{"formula": "Ti2VRu3", "sg": "P4/mmm, no. 123", "xc": "r2SCAN", "small-sphere absorption in water over the 400–700 nm range [μm²/μm³]": 6.4, "small-sphere absorption in water over the 700–1350 nm range [μm²/μm³]": 2.9}
{"formula": "K2Li4UO6", "sg": "P-3m1, no. 164", "xc": "r2SCAN", "mn* parallel to the (001) plane [m_0]": 9.2}
{"formula": "Ga4Se3", "sg": "Pnnm", "xc": "HSE06", "calculated minimum direct band gap [eV]": 1.21, "calculated band gap including spin-orbit coupling [eV]": 1.20}
{"formula": "Hf2Ir5Si3", "sg": "Cmc2_1, no. 36", "xc": "r2SCAN", "average Bader volume per Hf atom [Å^3]": 12.1, "average Bader volume per Ir atom [Å^3]": 19.5, "average Bader volume per Si atom [Å^3]": 9.2}
{"formula": "Tl3CrNp2S6", "sg": "C2/m, no. 12", "xc": "r2SCAN", "cell volume per atom [Å^3/atom]": 25.4}
{"formula": "KSr2MnBr8", "sg": "P2/m", "xc": "HSE06", "calculated VBM–CBM gap [eV]": 1.21}
{"formula": "SrCaCuO3", "sg": "Imm2, no. 44", "xc": "HSE06", "calculated minimum direct band gap [eV]": 3.53}
{"formula": "BaBeNpS4", "sg": "P2_1/m, no. 11", "xc": "r2SCAN", "E_form [eV per atom]": -1.83}
{"formula": "Zr5In2C3", "sg": "R-3m", "xc": "r2SCAN", "Zr 4d orbital occupancy per atom": 2.8, "In 5s orbital occupancy per atom": 1.2, "In 5s-band center vs. EF (occupied states) [eV]": -5.15, "In 5p orbital occupancy per atom": 2.2, "In 5p-band center vs. EF (occupied states) [eV]": -2.14, "C 2p orbital occupancy per atom": 3.3}
{"formula": "Pt2AuIn", "sg": "I4/mmm, no. 139", "xc": "r2SCAN", "electric field gradient (EFG) Vzz at indium nuclei [×10²¹ V/m²]": -5.33, "η of the EFG at In": 0.00, "unsigned quadrupole coupling constant (QCC) of In [MHz]": 99.4, "max. NQR freq. (In) [MHz]": 16.6}
{"formula": "FePd4Pt4", "sg": "I4/mmm", "xc": "r2SCAN", "elastic stiffness constant C11 [GPa]": 345, "elastic stiffness constant C12 [GPa]": 127, "elastic stiffness constant C13 [GPa]": 186, "elastic stiffness constant C33 [GPa]": 278, "elastic stiffness constant C44 [GPa]": 103, "elastic stiffness constant C66 [GPa]": 49.8}
{"formula": "Fe2CrI8", "sg": "Cm, no. 8", "xc": "r2SCAN+U+rVV10", "Cr-projected spin moment magnitude from a calculation with spin-orbit coupling [μB]": 3.26}
{"formula": "Mg(BF4)2", "sg": "C2/m, no. 12", "xc": "r2SCAN+rVV10", "B0 [GPa]": 20}
{"formula": "AgMgSnSe4", "sg": "Imma, no. 74", "xc": "r2SCAN+rVV10", "wavelength of the reflectance dip [nm]": 580, "dip reflectance [%]": 17}
{"formula": "RbTlSiSe3", "sg": "C2/m, no. 12", "xc": "r2SCAN+rVV10", "Rb 4p orbital occupancy per atom": 6.0, "rubidium 4p band centre (filled states only, valence band top at zero) [eV]": -10.47, "Tl 6s orbital occupancy per atom": 1.9, "thallium 6s band centre (filled states only, valence band top at zero) [eV]": -4.04, "Tl 6p orbital occupancy per atom": 1.0, "Si 3p orbital occupancy per atom": 2.3}
{"formula": "HfNbSnC", "sg": "P6_3mc, no. 186", "xc": "r2SCAN", "unscreened plasma frequency [eV]": 5.00, "r.m.s. Fermi speed [×10⁵ m/s]": 5.20, "ρ0 × λ [×10⁻¹⁶ Ω m²]": 12.8, "min. plasma freq. [eV]": 3.03, "plasma frequency along the direction where it is highest [eV]": 5.74, "ρ × λ (best axis) [×10⁻¹⁶ Ω m²]": 9.78}